Simulation summary

Ag2BaGaSe4 in #121 | DFT (r2SCAN) | volumetric mass density: 5.880 g/cm^3 | mean nearest-neighbour distance: 2.594 Å | lattice parameter a: 7.144 Å | lattice constant c: 8.175 Å | average distance from the Ga site to its 4 nearest neighbors: 2.412 Å
Fe3NiZr2 in #166 | EAM (force field) (remark: not the ground state) | frequency of the lowest Γ-point optical mode (negative values denote imaginary frequencies): 146.3 1/cm
O7Sc2Sn2 in #12 | SevenNet-0 (machine-learned potential) | heat of formation: -2.43 eV/atom
Al2CoHf2Ir2Ni in #115, -1% axial strain in the [100] direction | SevenNet-l3i5 (machine-learned potential) | atomic volume: 15.1 Å³/atom
CSi6Sn3 in #44, -0.5% isotropic strain within the (001) plane | DFT (r2SCAN) | longest Sn–neighbour distance in the first coordination sphere: 2.562 Å | strain component in the direction normal to (001): 0.417 %
FGeKO3Pb in #187 | hybrid DFT (HSE06) | calculated direct band gap: 4.303 eV
Ge2LaPt2 in #139 | DFT-PBEsol | calculated energy gap: 0.00 eV; vs expt.: Ge2LaPt2 (P21/c): band gap = 0 eV (a metal, no gap)
H8Si in #119, at a pressure of 1 GPa | DFT (LDA) | atomic volume: 7.5 Å³/atom
NaIrS2 in P-3m1 | DFT (LDA) | electron band mass: 0.36 m_e
2H-vanadium disulfide in #194 | OFR2 (remark: doubtful: it includes the strain energy of another functional's geometry) | relative energy (octahedral 1T polymorph taken as zero): -28.65 meV per atom
Nb2Ni2Zn3 in C2/m, -2% uniaxial strain along [010] | SevenNet-l3i5 (machine-learned potential) | strain energy E_s: 1.153 meV per atom | stress along the uniaxial loading direction (positive for tension): -1.194 GPa
Ni2Pd4Ge3 in Amm2, +2% biaxial strain in the (001) plane | MACE-MPA-0 (machine-learned potential) | strain energy E_s: 4.667 meV per atom | mean in-plane normal stress in the tension-positive convention: 2.692 GPa
N6Ta5V3 in #12 | DFT-PBEsol | incompressibility: 314 GPa
F6Mg2Sn in #189, -1% axial strain in the [0001] direction | DFT-PBEsol | average Poisson strain: 0.246 %
Cu2HgS4Si in #31 | SOGGA | atomic volume: 18.6 Å³/atom
In2MgSe6Si in #148 | DFT (r2SCAN) | volumetric mass density: 5.369 g/cm^3 | mean nearest-neighbour distance: 2.554 Å | lattice parameter a: 6.743 Å | lattice constant c: 17.81 Å | average distance from the In site to its 6 nearest neighbors: 2.775 Å
O2Pb2Se2Zr in #139 | DFT (r2SCAN) | atomic volume: 20.5 Å³/atom
HfTiGe in P-62m | PET-MAD-S 1.6 (machine-learned potential) | atomic volume: 17.7 Å³/atom
C3H12InN in #160 | MS-PBEl | calculated direct band gap: 5.619 eV
Ta2NbRu3 in P4/mmm, at 5 GPa | DFT (r2SCAN) | ΔV/V: -1.976 %
LaTeSe2O in P4/nmm | DFT (LDA) | N(E) within ~0.2 eV of E_F: 0.165 states/eV per atom
Bi3Se4 in #166, -1% axial strain in the [0001] direction | rev-vdW-DF2 | N(E) within ~0.2 eV of E_F: 0.414 states/eV per atom | strain energy E_s: 0.176 meV per atom | stress along the uniaxial loading direction (positive for tension): -0.219 GPa
AlN3Ti4 in #194, +2% isotropic strain within the (10-10) plane | HSE12s | calculated energy gap: 0.00 eV; vs expt.: unstrained AlN3Ti4 (P63/mmc): band gap = 0 eV (a metal, no gap)
Au2CuSn in #225, at a pressure of 2 GPa | rev-vdW-DF2 | N(E) within ~0.2 eV of E_F: 0.270 states/eV per atom | average electron speed at the Fermi level: 8.837 10⁵ m/s
P4SSc5 in #139 | DFT-PBEsol (remark: without LO-TO splitting) | highest optical phonon frequency at Γ: 339 1/cm
Ge4Nb4Ta2TiZr in #25 | DFT (r2SCAN) | atomic volume: 17.4 Å³/atom
Mn2AgAl3 in P4/mmm | DFT-PBEsol | C13: 112.3 GPa | C33: 127.8 GPa | C44: 76.05 GPa | highest spin moment of any atom: 2.084 μB | spin-orbit-induced magnetic anisotropy energy (positive for an easy axis): 0.098 meV per atom | MCA energy density (+ easy axis, − easy plane): 1.139 MJ/m³
Ge2PbSi in #38, +1.6% axial strain in the [100] direction | WC | N(E) within ~0.2 eV of E_F: 0.078 states/eV per atom
CuFe2Zr3 in #123 | MACE-MPA-0 (machine-learned potential) | atomic volume: 16.6 Å³/atom
C8CrNbSi2Ti4 in #6 | HSEsol | magnetization M: 0.19 μ_B/atom
Ga3TiV2 in #65 | WC | N(E) within ~0.2 eV of E_F: 0.536 states/eV per atom
BaBiCaO6Sn in #216 | MACE-MPA-0 (machine-learned potential) | atomic volume: 15.4 Å³/atom